Calculated properties

Task: estimate the r2SCAN+rVV10 with HSE06 band edges + a hydrogenic model with r2SCAN's band mass result for phosphorus on the tellurium site (P_Te) in CdTe (growth conditions chosen to minimise the dopant's formation energy, chemical potentials of -0.24 eV (P) and -0.99 eV (Te) referenced to the elements) (remark: not checked against measurements).
Answer: formation energy with Fermi level at valence band top (charge 0) 1.26 eV

Q: What does rev-vdW-DF2 give for Re_4 on low-temperature (α) cristobalite SiO2(101), 4.9 F·nm⁻² (no reaction with the surface) (remark: the same calculation in r2SCAN+rVV10 missed its lab check; rests on an intact structure that is metastable against reacting with the surface)?
A: The energy of the heaped or upright form less the flat-lying form is -0.03 eV.